Calculated properties

Within r2SCAN+rVV10, the reaction ZnEt2 → ZnEt* + Et* (ZnEt2 = diethylzinc) at a full inhibitor layer of butanethiol (bound by BuSH → C4H9S* + ½ H2; 5.6 per nm²), less one molecule per cell, on clean TiN(100) surface (cell footprint 1.78 nm²) (remark: other bonds change too; the inhibitors move aside, over an unknown barrier; the reference layer relaxed to a lower form) is found to have a Bader atomic charge of the Ti atom taking part in the reaction, at the transition state of 1.91 e, a Bader atomic charge of the Zn atom taking part in the reaction, at the transition state of 0.88 e and a Bader atomic charge of the C atom taking part in the reaction, at the transition state of -0.44 e.